reduced-density amorphous InGaZnO4 (ρ = 5.53 g cm⁻³), Ga atom (neighbours O at 1.84, 1.88 and 1.88 Å; H at 1.58 Å; nearest metal Zn at 2.91 Å; 1.58 Å from the defect) at an O vacancy holding two H (charge 0; as two H on metals; the missing O was bonded to 1 In and 2 Ga; nearest metals Ga at 1.6 Å, In at 2.2 Å, Ga at 2.5 Å, Zn at 2.9 Å and Ga at 3.6 Å); LAK ΔSCF on r2SCAN geometries (remark: not checked against measurements; a learned potential made the glass); Ga 2p BE shift vs. mean Ga BE of the defect-free film: 0.01 eV